DFT results

Formula & Space group & System & Method & Substitution energy [eV] \\
\hline
wadsleyite (Mg2SiO4) & Imma & C substituting for Si, 1 in 8 & HSE06 hybrid DFT & 6.28 \\